| crystal | space group | system | functional | remark | result |
|---|---|---|---|---|---|
| Ge2 Nb1 Sc2 Ti1 | P-4m2 | - | PET-OMat-S (machine-learned potential) | - | volume 18.9 Å³ per atom |
| Mg2HfZr7Zn2 | I4mm | +3% uniaxial strain along [001] | MACE-MPA-0 (machine-learned potential) | - | energy relative to the unstrained cell 1.797 meV/atom; uniaxial stress, positive in tension 0.963 GPa |
| ordered Ge0.8Si0.2 | I4/mmm | - | MACE-MPA-0 (machine-learned potential) | - | formation energy 0.34 eV per atom |
| In3B2NAs4 | R3m | - | DFT-PBEsol | - | formation energy 0.24 eV per atom |
| HfW | P4/nmm | - | PET-OMat-S (machine-learned potential) | without LO-TO splitting | highest zone-center phonon 190 cm⁻¹ |
| Mg1 Pt2 Sc1 Sr1 | I-4m2 | - | DFT-PBEsol | - | formation energy -0.86 eV per atom |
| wurtzite indium(III) arsenide | - | uniaxially strained by +2% along [11-20] | DFT (LDA) | - | energy relative to the unstrained cell 2.377 meV/atom; uniaxial stress, positive in tension 1.435 GPa |
| CsAcSeTe | R3m | - | DFT-PBEsol | - | volume 40.7 Å³ per atom |
| Al8 Ca1 Cd1 O14 | C2 | uniaxially strained by -0.75% along [010] | DFT-PBEsol | - | energy relative to the unstrained cell 0.330 meV/atom; uniaxial stress, positive in tension -1.144 GPa |
| C15 CaRh2 | - | - | DFT-PBEsol | - | density of states within about 0.2 eV of the Fermi level 1.097 states/eV per atom |
| Mg1 N2 Zr1 | I4_1/amd | ε_biax = -1% in the (001) plane | MS-PBEl | - | volume 11.4 Å³ per atom |
| Zn4SnGeO8 | C2/m | - | N12 | - | energy of mixing from Zn2GeO4 and Zn2SnO4 in the Imma structure -1.612 meV/atom |